Computed values

A defect pair of an oxygen vacancy defect and fluorine substituting for oxygen (Vac_{O}–F_{O}) in monoclinic HfO2 (O sites with 3 Hf ligands, mean bond length 2.08 Å, and 3 Hf ligands, mean bond length 2.08 Å, net spin moment 0 μB when the charge is +3 and 1 μB when it is +2) was studied in DD-r2SCAN (remark: the pair isn't bound at some charges; such values missed their lab check), where its relaxation energy (charge +3, from the geometry of charge +2) equals 1.34 eV, its Huang Rhys factor (charge +3, from the geometry of charge +2) equals 45, its effective phonon energy (charge +3, along the +3/+2 configuration coordinate) equals 26 meV, its relaxation energy (charge +2, from the geometry of charge +3) equals 1.35 eV, its Huang Rhys factor (charge +2, from the geometry of charge +3) equals 44 and its effective phonon energy (charge +2, along the +3/+2 configuration coordinate) equals 27 meV.
Within HSE06, carbon at an interstitial site (C_{i}) in beta-Si3N4 (total spin moment of 1 μB in the +1 charge state and 2 μB in the 0 charge state, with a metastable structure in the +1 charge state) (remark: such values missed their lab check) is found to have a relaxation energy (charge 0, from the geometry of charge +1) of 2.72 eV.
A defect pair of carbon at a substitutional site and arsenic at a substitutional site (C_{Si}–As_{Si}) in c-Si (net spin moment: 0 μB for charge +1, 1 μB for charge 0) was studied in HISS (remark: the pair isn't bound at some charges; such values missed their lab check), where its relaxation energy (charge +1, from the geometry of charge 0) equals 0.83 eV, its Huang Rhys factor (charge +1, from the geometry of charge 0) equals 22, its effective phonon energy (charge +1, along the +1/0 configuration coordinate) equals 38 meV and its effective phonon energy (charge 0, along the +1/0 configuration coordinate) equals 23 meV.
Cadmium substituting for silicon (Cd_{Si}) in α-quartz SiO2 (P3221, No. 154) (net spin moment: 1 μB for charge -1, 0 μB for charge -2) was studied in HSE06 (remark: such values missed their lab check), where its relaxation energy (charge -1, from the geometry of charge -2) equals 0.81 eV, its Huang Rhys factor (charge -1, from the geometry of charge -2) equals 32, its effective phonon energy (charge -1, along the -1/-2 configuration coordinate) equals 16 meV, its relaxation energy (charge -2, from the geometry of charge -1) equals 1.69 eV, its Huang Rhys factor (charge -2, from the geometry of charge -1) equals 67 and its effective phonon energy (charge -2, along the -1/-2 configuration coordinate) equals 21 meV.